Simulation summary

| formula | space group | case | functional | calculated E$_{gap}$ [eV] |
|---|---|---|---|---|
| AgAlC$_4$P$_2$N$_2$ | Cmm2 | - | DD-PBE0 | 5.88 |
| ordered PbS$_{0.4}$Se$_{0.6}$ | I4/mmm | +1.5% (001) biaxial strain | DSH+SOC | 0.26 |